At the DFT (r2SCAN) level, an O atom (bonded to 3 In and 1 Zn; 3.20 Å from the defect) at an O vacancy holding one H (charge +1; as H on metal; the missing O was bonded to 1 In, 1 Ga and 2 Zn; nearest metals In at 2.0 Å, Zn at 2.1 Å, Zn at 2.3 Å, Ga at 2.5 Å and In at 3.6 Å) in amorphous In-Ga-Zn oxide (In:Ga:Zn = 3:2:1) (remark: such values missed their lab check; a learned potential made the glass; includes a lasting rearrangement of the glass; the sign means little, as η is near 1) shows a quadrupole coupling C_Q of ¹⁷O of 2.43 MHz and a field-gradient asymmetry η of 0.94.